First-principles data

In3PAs2 in Pmm2 was studied in MACE-MPA-0 (machine-learned potential), where its ΘD (elastic) equals 233.2 K. MoAg in R-3m was studied in MACE-MPA-0 (machine-learned potential), where its ΘD (elastic) equals 207.8 K. Within DFT-LDA, Al2AsSb in P3m1 is found to have a ΘD (elastic) of 319.5 K. ZnBeSeTe in P3m1 was studied in r2SCAN meta-GGA, where its ΘD (elastic) equals 306.5 K.